| Crystal | Space group | Theory | Absorption cross section per particle volume (C<sub>abs</sub>/V) for a small sphere immersed in water, 400 to 700 nm [μm²/μm³] | Absorption cross section per particle volume (C<sub>abs</sub>/V) for a small sphere immersed in water, 700 to 1350 nm [μm²/μm³] |
|---|---|---|---|---|
| Cs2HgBr | Cmcm | r2SCAN+rVV10 | 10 | 23 |
| CaZrNbIr<sub>2</sub> | I-4m2, No. 119 | r2SCAN | 14 | 7.2 |
| Ca<sub>6</sub>Zn<sub>5</sub>Si | Cmmm, No. 65 | r2SCAN | 31 | 6.3 |
| Ca<sub>3</sub>MgGa<sub>3</sub> | Cmcm, No. 63 | r2SCAN | 29 | 5.0 |
| Y<sub>3</sub>Pt<sub>4</sub>Zn<sub>2</sub> | C2/m, No. 12 | r2SCAN | 17 | 5.8 |
| Ti<sub>4</sub>Nb<sub>2</sub>Mo | P-1, No. 2 | r2SCAN | 13 | 3.8 |
| tetragonal Sc3AgN | #140 | r2SCAN | 16 | 7.3 |
| ScHfCo<sub>2</sub> | P4/mmm, No. 123 | r2SCAN | 10 | 8.2 |
| MgAg<sub>6</sub> | R-3m, No. 166 | r2SCAN | 51 | 0.45 |
| NbMn<sub>4</sub>Fe | F-43m, No. 216 | r2SCAN | 9.8 | 3.1 |
| Ti<sub>2</sub>V<sub>3</sub>Cr | R-3m, No. 166 | r2SCAN | 11 | 3.5 |
| LaMg6In4 | P-6m2 | r2SCAN | 11 | 3.1 |
| Y2Pd | Pnma | r2SCAN | 22 | 6.8 |
| ScNiRuAl | Pmmm | r2SCAN | 17 | 4.3 |
| PtCu<sub>4</sub>Au<sub>2</sub> | I4/mmm, No. 139 | r2SCAN | 22 | 4.5 |
| Ni<sub>2</sub>BiS | Pmma, No. 51 | r2SCAN+rVV10 | 17 | 6.6 |
| BaAu<sub>2</sub>Sn<sub>2</sub> | P4/nmm, No. 129 | r2SCAN | 21 | 6.8 |
| YCu<sub>2</sub>Zn | Pnma, No. 62 | r2SCAN | 18 | 5.2 |
| Sc<sub>4</sub>ZnSnN<sub>2</sub> | P-6m2, No. 187 | r2SCAN | 23 | 5.8 |
| Ag<sub>4</sub>In<sub>5</sub>Ga | C2/m, No. 12 | r2SCAN | 7.5 | 1.7 |
| PdAuAl | Cmcm, No. 63 | r2SCAN | 30 | 2.6 |
| Mg<sub>3</sub>Cu<sub>2</sub>AgIn<sub>3</sub> | P-62m, No. 189 | r2SCAN | 7.6 | 2.9 |
| Y<sub>2</sub>Co<sub>2</sub>Zn | Immm, No. 71 | r2SCAN | 16 | 5.5 |
| Zr<sub>5</sub>C<sub>3</sub>As<sub>2</sub> | R-3m, No. 166 | r2SCAN | 13 | 7.1 |
| Ca<sub>2</sub>MgCu<sub>3</sub> | P6<sub>3</sub>/mmc, No. 194 | r2SCAN | 36 | 2.6 |
| Y<sub>8</sub>AsTe<sub>4</sub>Se<sub>3</sub> | R-3m, No. 166 | r2SCAN+rVV10 | 27 | 10 |
| Cu<sub>2</sub>Ge | P4/nmm, No. 129 | r2SCAN | 19 | 2.1 |
| BaYZn<sub>2</sub>Ge<sub>2</sub> | P-3m1, No. 164 | r2SCAN | 16 | 3.5 |
| LaMgCuSn2 | I-4m2 | r2SCAN | 14 | 6.1 |
| Sr<sub>2</sub>Pt<sub>3</sub>Al<sub>4</sub>Ge | P-4m2, No. 115 | r2SCAN | 26 | 4.4 |
| KTl | P6<sub>3</sub>/mmc, No. 194 | r2SCAN | 33 | 4.4 |
| perovskite-type HoRh<sub>3</sub>B | - | r2SCAN | 10 | 3.5 |